Task: estimate the one-shot HSE06 on r2SCAN+rVV10 orbitals and geometries result for a Pca2_1 Hf₀.₅Zr₀.₅O₂ (100) slab in vacuum (6 cation layers) (c-axis polar, Hf and Zr planes alternating, (1×2) cell, no adsorbates, 2 In substituted for Hf and 1 O vacancy in each 51 Å² cell, dopants in the first cation layer at the face of lower vacuum level before doping) (remark: not checked against measurements; the doped film is only metastable).
Answer: E_sol per In (bixbyite In₂O₃ → monoclinic HfO₂) 0.145 eV per In